Q: What does GGA-PBEsol give for the LuCuO$_{3}$ (100) surface in Pnma (film 12.2 angstroms in thickness)?
A: The calculated band-gap energy is 0.17 eV.

Task: estimate the r²SCAN result for a (0001)-oriented surface of bismuth (Bi) in P6$_{3}$/mmc (film 10.4 angstroms in thickness).
Answer: calculated band-gap energy 0.00 eV
As measured, Bi (phase not stated) has a band gap of 0.8 eV (monolayer, planar honeycomb bonded to SiC(0001), topologically nontrivial gap).

Task: estimate the mBEEF result for La2AgSi in P21/m.
Answer: calculated band-gap energy 0.00 eV

Task: estimate the HSE result for the TiTaW$_{4}$ (100) surface in Cmmm (film 6.7 angstroms in thickness).
Answer: calculated band-gap energy 0.00 eV

Task: estimate the r2SCAN-L result for ordered TaMo$_{0.5}$W$_{0.5}$N in P4mm.
Answer: calculated band-gap energy 0.00 eV

Q: What does HSE give for the WCr$_{4}$ (110) surface in I4/m (film 4.6 angstroms in thickness)?
A: The calculated band-gap energy is 0.00 eV.

Task: estimate the PBEsol+DMFT result for NaMnSi$_{2}$O$_{6}$ in C2/c.
Answer: calculated band-gap energy 1.99 eV

Q: What does LDA give for Heusler VRu$_{2}$Ga?
A: The calculated band-gap energy is 0.00 eV.

Q: What does HSE give for potassium peroxide (KO) in Cmce?
A: The calculated band-gap energy is 3.97 eV.

Task: estimate the r²SCAN result for PdNi$_{2}$Si$_{4}$ in R-3m.
Answer: calculated band-gap energy 0.00 eV

Task: estimate the GGA-PBEsol result for RbGeF$_{2}$Cl in P2$_{1}$/m.
Answer: calculated band-gap energy 3.32 eV

Q: What does r2SCAN+rVV10 give for the Sn$_{3}$Ge$_{4}$C (11-20) surface in P3m1 (film 4.0 angstroms in thickness)?
A: The calculated band-gap energy is 0.00 eV.

Task: estimate the GGA-PBEsol result for the Ga$_{2}$AlSb$_{3}$ (10-10) surface in P6$_{3}$mc (film 7.5 angstroms in thickness).
Answer: calculated band-gap energy 0.59 eV

Task: estimate the HSE12 result for the Y$_{2}$CoSi$_{2}$ (010) surface in C2/m (film 6.1 angstroms in thickness).
Answer: calculated band-gap energy 0.00 eV

Q: What does HSE give for the CrIr (100) surface in Pmma (film 10.4 angstroms in thickness)?
A: The calculated band-gap energy is 0.00 eV.

Q: What does HISS give for an isolated sheet of ZrSn$_{3}$Se$_{8}$ in P2/m (2-layer-thick film)?
A: The calculated band-gap energy is 1.15 eV.

Q: What does mBEEF give for Mg$_{3}$FeO$_{4}$ in Pm-3m?
A: The calculated band-gap energy is 0.00 eV.

Task: estimate the HSEsol result for the MgCd$_{2}$STe$_{2}$ (11-20) surface in P3m1 (film 11.0 angstroms in thickness).
Answer: calculated band-gap energy 2.23 eV

Q: What does r²SCAN give for the (100) surface of Y2Au2Bi in P4/mbm (7.9 Å film)?
A: The calculated band-gap energy is 0.00 eV.

Q: What does HSE give for a slab model of the (001) surface of PdAu$_{2}$Cu$_{2}$Zn$_{2}$ (~12 Å thick, indexed on the ordered crystal's axes)?
A: The calculated band-gap energy is 0.00 eV.

Q: What does PBE0 give for ordered Cs$_{0.25}$Li$_{0.75}$TaS$_{3}$ in Im-3?
A: The calculated band-gap energy is 0.97 eV.

Task: estimate the WC result for CoRh$_{3}$As$_{4}$P$_{4}$ in P1.
Answer: calculated band-gap energy 0.43 eV

Q: What does HSE give for the Ti$_{4}$Nb$_{4}$Ir (110) surface in I4/mmm (film 13.6 angstroms in thickness)?
A: The calculated band-gap energy is 0.00 eV.

Task: estimate the r²SCAN result for the (001) surface of TiNb in P4/nmm (12.9 Å film).
Answer: calculated band-gap energy 0.00 eV